Compound  System  Method  Remark  Pt 4f BE shift vs. the mean BE inside the defect-free electrode [eV]
monoclinic HfO2(010) between Pt(111) electrodes  Pt atom (bonded to 1 O at 2.00 Å and 9 Pt at 2.70 to 2.96 Å; bonded to the added O; in the electrode's outer plane) at interstitial O (1.9 Å into the monoclinic HfO2(010) from the electrode's outer plane) in a stack  r²SCAN ΔSCF  atoms' shifts narrowly missed their lab check; one small model of the interface  0.49